Calculated properties

1. acid hydrolysis of the Zr–N bond by aqueous H3O⁺ in the ZrF3-NH2 cluster model of an oxidized zirconium nitride surface, 3 extra explicit H2O, [etchant] = 1 M, hydrolysis pathway: B3LYP-D4/C-PCM (remark: this method missed its lab check; the metal has fewer neighbors than in many solids, so may react far more easily than its film; the metal may hold too few waters; ωB97M-V's barriers on metals are below measured ones) Gibbs energy rise at 25 °C (between the two points that set ωB97M-V's barrier) 56.0 kJ/mol